## Tm3Cu4Ge4 [Immm, #71]
r2SCAN results
average net Bader charge per Tm atom: 1.60 e
average net Bader charge per Cu atom: -0.24 e
average net Bader charge per Ge atom: -0.96 e

## K2AgMnBr6 [P21/c, #14]
r2SCAN+U+rVV10 results
average net Bader charge per K atom: 0.86 e
average net Bader charge per Ag atom: 0.63 e
average net Bader charge per Mn atom: 1.38 e
average net Bader charge per Br atom: -0.62 e

## Rb2Tl2RhO6 [C2/m, #12]
r2SCAN results
average net Bader charge per Rb atom: 0.86 e
average net Bader charge per Tl atom: 1.44 e
average net Bader charge per Rh atom: 1.66 e
average net Bader charge per O atom: -1.04 e

## Pr2Pd2Pb [P4/mbm]
r2SCAN results
average net Bader charge per Pr atom: 1.50 e
average net Bader charge per Pd atom: -1.15 e
average net Bader charge per Pb atom: -0.70 e